Computed values

crystal	space group	case	functional	result
NSY2	R-3m, no. 166	-	r2SCAN	E_form -2.10 eV atom⁻¹
HfNTi	P3m1, no. 156	-	r2SCAN	max. atomic moment 0.09 μ_B; spontaneous magnetization 0.07 T; magnitude of the spin polarization at the Fermi level 19 %
BaY2Te4	Pnma	(001) surface	r2SCAN+rVV10	E_surf 0.63 J m-2
Ba3Mn2RuO9	R3m	-	r2SCAN	volumetric mass density 6.38 g/cm³; ΔE vs. competing phases 10 meV/atom; atomisation energy per atom 5.38 eV atom⁻¹
2H-VSe2	P63/mmc	(0001) surface	r2SCAN+rVV10	IP 5.86 eV
Al4InTi5	P4/mmm, no. 123	-	r2SCAN	magnetic moment 0.00 μB/atom
Ba8Mn8O21	Pm	-	r2SCAN	E_form -2.60 eV atom⁻¹
Ni6PtSb	Fm-3m, no. 225	-	PBEsol	V/N 12.0 A^3/atom
Al6Cu4La	Pbam, no. 55	-	r2SCAN	bulk elastic modulus 96 GPa
O32Ti15W	P-4m2, no. 115	-	r2SCANh	volumetric mass density 4.30 g/cm³; ΔE vs. competing phases 18 meV/atom
Cu2GeSTe3Zn	Cm, no. 8	(10-1)-oriented surface	r2SCAN+rVV10	E_surf 0.52 J m-2
Sb2Sc3Se	P-3m1, no. 164	-	r2SCAN+rVV10	volumetric mass density 5.40 g/cm³; ΔE vs. competing phases 22 meV/atom; atomisation energy per atom 4.85 eV atom⁻¹; density of states at the Fermi level 0.32 per eV per atom